Computed values

According to HSE06, LaLuW$_2$O$_8$ (space group C2, monoclinic) (remark: doubtful: it includes the strain energy of another functional's geometry) has a formation energy of -2.71 eV per atom.
At the MS-B86bl level, Co3Cu (space group P4/mmm) (remark: doubtful: it includes the strain energy of another functional's geometry) shows a formation energy of 0.04 eV per atom.
At the HSE06 level, Ni$_6$ZnGa$_8$ (space group R$\bar{3}$, rhombohedral) (remark: doubtful: it includes the strain energy of another functional's geometry) shows a formation energy of -0.44 eV per atom.
According to r2SCAN+D3(BJ), V$_2$Se$_3$SH$_2$ (space group Pm, monoclinic) has a formation energy of -0.65 eV per atom.
At the LDA level, GaAlNP (space group Pmc21) (remark: doubtful: it includes the strain energy of another functional's geometry) shows a formation energy of -0.74 eV per atom.
At the WC level, BiSb3O2S4 (space group Cm) shows a formation energy of -0.69 eV per atom.
According to r2SCAN, TiVGe (space group I4/mmm, tetragonal) has a formation energy of -0.64 eV per atom.
At the HSE06 level, InSnSb (space group P3m1, trigonal) (remark: doubtful: it includes the strain energy of another functional's geometry) shows a formation energy of 0.01 eV per atom.
At the HSE06 level, RuIr$_2$Co (space group P4/mmm, tetragonal) (remark: doubtful: it includes the strain energy of another functional's geometry) shows a formation energy of -0.03 eV per atom.
According to TM, MgLuScB$_6$ (space group P$\bar{6}$m2, hexagonal) has a formation energy of -0.59 eV per atom.
At the PBEsol level, Ba$_2$ZrMnO$_6$ (space group Fm$\bar{3}$m, cubic) (remark: not the ground state) shows a formation energy of -2.87 eV per atom.
According to r2SCAN, In$_2$Ag$_4$BiSb (space group Amm2, orthorhombic) has a formation energy of 0.07 eV per atom.